Computed values

According to r²SCAN, an In atom (bonded to 6 O; 3.66 Å from the defect) at an O vacancy (charge 0; the missing O was bonded to 2 Ga and 1 Zn; nearest metals Ga at 2.3 Å, Zn at 2.7 Å, Ga at 3.1 Å, Ga at 3.2 Å and Zn at 3.5 Å) in amorphous InGaZnO₄ (remark: such values missed their lab check, which had only other elements; a learned potential made the glass; includes a lasting rearrangement of the glass) has an indium-115 quadrupolar coupling C_Q of 170 MHz and an electric-field-gradient (EFG) asymmetry η of 0.32.